formula  symmetry  theory  remark  heat of formation [eV atom⁻¹]  measured
ZrSiO4  #3  DFT (LDA)  doubtful: it includes the strain energy of another functional's geometry  -3.18  ZrSiO4 (zircon, I41/amd): formation enthalpy -2031.5 kJ/mol, or -3.5092 eV/atom (298 K)
Ti5Nb2N7  C2/m  DFT-r2SCAN  -  -1.72  -
AlGaNAs  #187  PBE+D3(BJ)  -  0.45  -
Y2AlP3  #187  RPBE  doubtful: it includes the strain energy of another functional's geometry  -0.94  -
Sn5Ge5Si6  #8  PET-OMat-S (machine-learned potential)  -  0.14  -
antiperovskite Ti3TlC  -  rSCAN  -  -0.55  -
TaC  #189  vdW-DF-cx  -  -0.20  TaC (Fm-3m): formation enthalpy -34.6 kcal/mol (298 K)
Hf2ZrSe4Te2  P3m1  DFT-r2SCAN  doubtful: it includes the strain energy of another functional's geometry  -1.36  -